When Dy2CdTe4 (Fd-3m) is calculated with r²SCAN+rVV10 shifted to the HSE06 gap (remark: 4f levels left out), the refractive index in the long-wavelength limit is 2.85, the high-frequency dielectric constant is 8.11, the refractive index at a wavelength of 589 nm is 3.30, the direct optical absorption onset E_onset at 1 μm⁻¹ is 1.95 eV, the computed excess of the optical onset over the energy gap is 1.36 eV and the direct optical absorption onset E_onset at 10 μm⁻¹ is 2.60 eV.

We ran r²SCAN+rVV10 shifted to the HSE06 gap on C5H4CuO4 (P4_12_12) and found that its refractive index in the long-wavelength limit is 1.70, its high-frequency dielectric constant is 2.90, its refractive index at a wavelength of 589 nm is 1.73, its double refraction at long wavelengths is 0.018, its 589 nm birefringence is 0.019 and its Abbe no. is 39.

We ran r²SCAN+rVV10 shifted to the HSE06 gap on Rb2H2Te (C2/c) and found that its refractive index in the long-wavelength limit is 1.88, its high-frequency dielectric constant is 3.54, its refractive index at a wavelength of 589 nm is 1.98, its double refraction at long wavelengths is 0.032, its 589 nm birefringence is 0.042 and its Abbe no. is 12.

Experiment gives InSe (phase not stated) an electronic permittivity of 6.2 (in the basal plane). When indium monoselenide (C2/m) is calculated with r²SCAN+rVV10 shifted to the HSE06 gap, the refractive index in the long-wavelength limit is 2.79, the high-frequency dielectric constant is 7.77, the refractive index at a wavelength of 589 nm is 3.26, the double refraction at long wavelengths is 0.371, the 589 nm birefringence is 0.905 and the direct optical absorption onset E_onset at 1 μm⁻¹ is 1.96 eV.

When PrNdO2Cl2 (P4mm) is calculated with r²SCAN shifted to the HSE06 gap, the refractive index in the long-wavelength limit is 1.99, the high-frequency dielectric constant is 3.95, the refractive index at a wavelength of 589 nm is 2.02, the double refraction at long wavelengths is 0.037, the 589 nm birefringence is 0.040 and the Abbe no. is 43.

We ran r²SCAN+rVV10 shifted to the HSE06 gap on GeS2F12 (Pnnm) and found that its refractive index in the long-wavelength limit is 1.48, its high-frequency dielectric constant is 2.19, its refractive index at a wavelength of 589 nm is 1.49, its double refraction at long wavelengths is 0.046, its 589 nm birefringence is 0.049 and its Abbe no. is 57.

We ran r²SCAN shifted to the HSE06 gap on SrIn2NpF8 (Pmmm) and found that its refractive index in the long-wavelength limit is 1.79, its high-frequency dielectric constant is 3.19, its refractive index at a wavelength of 589 nm is 1.88, its double refraction at long wavelengths is 0.080, its 589 nm birefringence is 0.114 and its direct optical absorption onset E_onset at 1 μm⁻¹ is 2.38 eV.

When Tl2GaCrCl6 (P-1) is calculated with r²SCAN+U+rVV10 shifted to the HSE06 gap, the refractive index in the long-wavelength limit is 2.37, the high-frequency dielectric constant is 5.64, the refractive index at a wavelength of 589 nm is 3.34, the double refraction at long wavelengths is 0.058, the 589 nm birefringence is 0.492 and the direct optical absorption onset E_onset at 1 μm⁻¹ is 1.92 eV.